Simulation summary

HSE06 on r2SCAN geometries gives a Zn atom (bonded to 4 O; 3.66 Å from the defect) at an O vacancy (charge +2; the missing O was bonded to 2 Ga and 1 Zn; nearest metals Ga at 2.1 Å, Zn at 2.2 Å, Ga at 2.6 Å, Zn at 3.0 Å and In at 3.2 Å) in amorphous InGaZnO4 (remark: such values missed their lab check; a learned potential made the glass) a quadrupole coupling C_Q of ⁶⁷Zn of -20.5 MHz.

r2SCAN with semicore states predicts that a Zn atom (bonded to 4 O at 1.96 to 1.99 Å) in amorphous In-Ga-Zn-O (In:Ga:Zn = 4:2:3) (defect-free, quenched sample 2) (remark: such values missed their lab check; a learned potential made the glass; the sign means little, as η is near 1) has a quadrupole coupling C_Q of ⁶⁷Zn of 7.3 MHz.

LAK on r2SCAN geometries predicts that a Zn atom (bonded to 4 O; 2.07 Å from the defect) at an O vacancy (charge +2; the missing O was bonded to 4 Zn; nearest metals Zn at 1.9 Å, Zn at 2.0 Å, Zn at 2.1 Å, Zn at 2.5 Å and Zn at 2.9 Å) in a-In-Zn-O (cation ratio In:Zn = 1:5) (remark: such values missed their lab check; a learned potential made the glass) has a quadrupole coupling C_Q of ⁶⁷Zn of 27.1 MHz.

HSE06 on r2SCAN geometries predicts that a Zn atom (bonded to 3 O; to 4 O without the defect; 2.37 Å from the defect) at an O vacancy (charge 0; the missing O was bonded to 1 In, 1 Ga and 2 Zn; nearest metals Ga at 1.8 Å, Zn at 1.9 Å, Zn at 2.4 Å, In at 2.5 Å and In at 3.4 Å) in amorphous In-Ga-Zn-O (In:Ga:Zn = 3:1:2) (remark: such values missed their lab check; a learned potential made the glass) has a quadrupole coupling C_Q of ⁶⁷Zn of 51.0 MHz.

HSE06 on r2SCAN geometries gives a Zn atom (bonded to 4 O; 2.71 Å from the defect) at interstitial H (charge +1; as a hydroxyl; nearest metals Zn at 2.5 Å, Zn at 2.6 Å, Zn at 2.6 Å, Zn at 2.7 Å and Zn at 2.7 Å) in a-In-Zn-O (cation ratio In:Zn = 1:1) (remark: such values missed their lab check; a learned potential made the glass; the structure isn't a minimum in HSE06; includes a lasting rearrangement of the glass) a quadrupole coupling C_Q of ⁶⁷Zn of 21.3 MHz.

r2SCAN predicts that a Zn atom (bonded to 4 O at 1.90 to 2.07 Å) in amorphous In-Ga-Zn-O (In:Ga:Zn = 1:3:6) (defect-free, quenched sample 3) (remark: such values missed their lab check; a learned potential made the glass) has a quadrupole coupling C_Q of ⁶⁷Zn of 22.0 MHz and a field-gradient asymmetry η of 0.57.

r2SCAN predicts that a Zn atom (bonded to 4 O at 1.92 to 2.02 Å) in amorphous In-Ga-Zn-O (In:Ga:Zn = 1:3:2) (defect-free, quenched sample 3) (remark: such values missed their lab check; a learned potential made the glass; the sign means little, as η is near 1) has a quadrupole coupling C_Q of ⁶⁷Zn of -14.1 MHz and a field-gradient asymmetry η of 0.97.

LAK on r2SCAN geometries predicts that a Zn atom (bonded to 4 O; 2.84 Å from the defect) at interstitial H (charge -1; as H on metal; nearest metals Ga at 1.7 Å, Zn at 2.0 Å, Zn at 2.4 Å, Zn at 2.8 Å and Zn at 3.2 Å) in amorphous In-Ga-Zn-O (In:Ga:Zn = 2:1:3) (remark: such values missed their lab check; a learned potential made the glass; usually not the lowest form at this charge) has a quadrupole coupling C_Q of ⁶⁷Zn of -26.6 MHz.

r2SCAN gives a Zn atom (neighbours O at 1.86, 1.90 and 1.96 Å; nearest metal Zn at 2.72 Å; 2.11 Å from the defect) at an O vacancy (charge +2; the missing O was bonded to 2 In and 2 Zn; nearest metals Zn at 2.1 Å, In at 2.1 Å, In at 2.5 Å, Zn at 2.7 Å and Zn at 3.3 Å) in amorphous In-Ga-Zn-O (In:Ga:Zn = 1:1:2) (remark: such values missed their lab check; a learned potential made the glass) a quadrupole coupling C_Q of ⁶⁷Zn of 45.9 MHz and a field-gradient asymmetry η of 0.63.

r2SCAN predicts that a Zn atom (bonded to 5 O; 3.81 Å from the defect) at an O vacancy holding one H (charge -1; as H on metal; the missing O was bonded to 4 Zn; nearest metals Zn at 1.4 Å, Zn at 1.6 Å, Zn at 1.8 Å, Zn at 2.2 Å and Zn at 3.6 Å) in a-Ga-Zn-O (cation ratio Ga:Zn = 1:5) (remark: such values missed their lab check; a learned potential made the glass; metals trap two of the electrons, and in HSE06 such forms are almost never as stable as charge +1) has a quadrupole coupling C_Q of ⁶⁷Zn of -12.4 MHz and a field-gradient asymmetry η of 0.43.

HSE06 on r2SCAN geometries gives a Zn atom (bonded to 4 O; 3.85 Å from the defect) at an O vacancy (charge 0; the missing O was bonded to 2 In and 2 Zn; nearest metals In at 1.6 Å, Zn at 1.8 Å, Zn at 2.1 Å, In at 2.3 Å and Ga at 3.7 Å) in amorphous In-Ga-Zn-O (In:Ga:Zn = 5:1:6) (remark: such values missed their lab check; a learned potential made the glass; the sign means little, as η is near 1) a quadrupole coupling C_Q of ⁶⁷Zn of -20.4 MHz.

r2SCAN gives a Zn atom (bonded to 4 O at 1.93 to 2.00 Å) in amorphous In-Ga-Zn-O (In:Ga:Zn = 1:1:4) (defect-free, quenched sample 1) (remark: such values missed their lab check; a learned potential made the glass) a quadrupole coupling C_Q of ⁶⁷Zn of 14.3 MHz and a field-gradient asymmetry η of 0.59.